First-principles data

| crystal | case | functional | remark | average ICOHP of the Br-Mo bonds for added Br coordinated to 4 Mo [eV] | ⟨ICOBI⟩(Br–Mo), added Br, CN_Mo = 4 |
|---|---|---|---|---|---|
| clean Mo(100) surface after uptake of 2.5 Br atoms/nm² | 0.79 nm² cell | r²SCAN+rVV10 | from a provisional projection; r2SCAN+rVV10's magnetism here may be an artefact | -1.39 | 0.22 |